First-principles data

cubic Ba2MgF6 (Fm-3m) by r²SCAN → high-frequency relative permittivity 2.41, lowest optical phonon frequency ω_opt(Γ) -48 1/cm, frequency of the highest optical mode at the Γ point (LO–TO splitting included) 561 1/cm